DFT results

Formula  Space group  Case  Theory  Remark  Result
amorphous InGaZnO4 (cooled at 270 K/ps)  -  O atom (bonded to 3 In at 2.05 to 2.10 Å), defect-free, quenched sample 1  HSE06 on r²SCAN geometries  such values missed their lab check; a learned potential made the glass  ¹⁷O NMR quadrupolar coupling parameter C_Q 4.42 MHz
Pt(MeCp)Me3 adsorbed on bare InP(110)  -  coverage 0.68 per nm², intact  r²SCAN+rVV10  partly dissociated, with a bond stretched by over 18%  adsorbate net charge from Bader analysis -0.23 e; adsorption-induced vacuum level shift -0.34 eV
bare Cu(111)  -  reaction [C6H6N]* + Hf(OtBu)4 → OtBu* + [C6H6N]Hf(OtBu)3 (Hf(OtBu)4 = tetrakis(tert-butoxo)hafnium) at a full inhibitor layer of aniline (bound by aniline → C6H6N* + ½ H2; 5.4 per nm²), less one molecule per cell,, 1.48 nm² cell  optB88-vdW//r²SCAN+rVV10  not checked against measurements; a higher saddle may lie on the way; a surface atom is drawn up, over an unknown barrier; an inhibitor lifts off the surface, over an unknown barrier; an unconfirmed saddle  apparent activation energy relative to the separated reactants 1.36 eV; activation energy from the adsorbed state 2.53 eV
zinc blende Si0.5Ge0.5  -  Ge-site vacancy adjacent to an interstitial F atom, an ordered alloy, charge -1, spin 1, about Cs symmetry, nucleus: Si with 4 Ge at 2.40 to 2.41 Å, 2.41 Å from the atom with the most spin, mean of 2 alike  DD-PBE0 on HSE06 geometries  the isotropic part lacks core polarization  ²⁹Si Fermi contact term -9.28 MHz; A_dip(²⁹Si) (A∥ = A_iso + 2A_dip) -2.58 MHz
bare (010) surface of NiSi (space group Pnma, b < a and b < c)  -  F atom (bonded to W; F-W 1.87 Å) of intact adsorbed WF6, coverage 0.89 per nm²  r²SCAN ΔSCF on r²SCAN+rVV10 geometries  not checked against measurements; the thin slab distorts; the surface is metastable, as it has a lower form; partly dissociated, with a bond stretched by over 18%; at best metastable, as a reacted form is lower  F 1s XPS chemical shift referenced to F bonded to W in the free WF6 molecule after addition of the adsorbate-free surface's work function -4.53 eV; F 1s XPS shift due to initial-state effects, relative to W-bound F in WF6 vapor, after adding the work function of the surface without adsorbate -1.83 eV; final-state term of ΔBE(F 1s) vs. F bonded to W in gas-phase WF6, after adding the work function Φ of the adsorbate-free surface -2.70 eV
a-Al2O3 with 7.2 F/nm²  -  reaction HfCl4 → HfCl3* + Cl*, 1.11 nm² cell, gas at 10 Pa  transition-state theory on r²SCAN+rVV10  this method missed its lab check on sticking probabilities; an unconfirmed saddle; includes a rearrangement of the surface; one patch of a glass that a learned potential made; the product can fall back, so it assumes a further step that takes 1 s; the slab has a lower form; with estimated vibrations  log10(r_net / s⁻¹) per site at 150 °C, competing reactions neglected 3.7; log10(r_net / s⁻¹) per site at 250 °C, competing reactions neglected 2.9; log10(r_net / s⁻¹) per site at 350 °C, competing reactions neglected 0.7; log10(r_net / s⁻¹) per site at 450 °C, competing reactions neglected -1.4
a free-standing (001) film of 10 cation layers cut from rutile (P42/mnm) TiO2  -  2×2 cell, with 4 × (O replaced by NH) on each face per 84 Å² cell  r²SCAN on r²SCAN+rVV10 geometries  not checked against measurements; sensitive to the arrangement of H  absolute electrostatic potential energy difference between the vacuum regions on either side of the slab 0.02 eV
Hf2Ge  I4/mcm  r2SCAN structure  DFT-PBEsol  -  ballistic conductance per unit area across the (001) plane 0.565 ×10¹⁵ S/m²; ballistic conductance per unit area across the (100) plane 0.285 ×10¹⁵ S/m²; ballistic conductance per unit area across the (110) plane 0.287 ×10¹⁵ S/m²; ballistic conductance per unit area across the (101) plane 0.495 ×10¹⁵ S/m²; ballistic conductance per unit area across the (111) plane 0.453 ×10¹⁵ S/m²